Computed values

Task: estimate the Stillinger-Weber (force field) result for CdZn2Te3 (I-4m2) (+1.5% shear strain between [001] and [110]).
Answer: ΔE vs. the undeformed cell 0.460 meV/atom and shear stress 0.331 GPa

Q: What does PBEsol give for cubic NbNiSi (niobium nickel silicide) (F-43m, No. 216)?
A: The C44 is 80.47 GPa, the Poisson's ratio (Voigt–Reuss–Hill average) is 0.322, the longitudinal sound speed in the polycrystalline material is 6.618 km/s, the polycrystalline shear wave velocity is 3.389 km/s and the Debye temperature (elastic) is 461.0 K.

Task: estimate the PBE result for cubic Ti3Mo intermetallic (Fm-3m, No. 225).
Answer: mean density of states in a window of roughly ±0.2 eV centred on E_F 1.736 states/eV per atom, average band velocity magnitude at E_F 3.146 10⁵ m/s, near-E_F spin polarization 11.80 % and maximum spin magnetic moment on a single atom 0.839 Bohr magnetons

Task: estimate the PBEsol result for double perovskite Rb2AgSbCl6 (ε_biax = -2.4% in the (111) plane).
Answer: m_e* 0.35 m₀

Task: estimate the AM05 result for orthorhombic CoPtGeSi (Pmn21, No. 31).
Answer: computed electronic band gap 0.00 eV

Task: estimate the PBE0 result for SiGe (P3m1).
Answer: computed electronic band gap 1.69 eV
Experimentally, Si0.5Ge0.5 (alloy, amorphous) has an optical gap of 1.45 eV (film, hydrogenated a-Si,Ge:H, about 50 at.% Ge, glow discharge, Tauc plot).

Q: What does PBEsol give for cubic K3BiO3 (potassium bismuth oxide) (P213, No. 198) (ε_biax = -2.25% in the (111) plane)?
A: The computed electronic band gap is 3.27 eV.

Q: What does Tersoff (force field) give for GeSi3 (Cm) (-3% biaxial strain in the (001) plane)?
A: The average volume per atom is 19.7 Å3/atom.